DFT results

Pt3GaGe5 (Pmn21), (310) surface by DFT-r2SCAN -> specific surface energy 0.90 J/m²